Q: What does PBEsol give for V46PbBi in P4/mmm?
A: The modulus of rigidity is 39 GPa and the Young's modulus E is 110 GPa.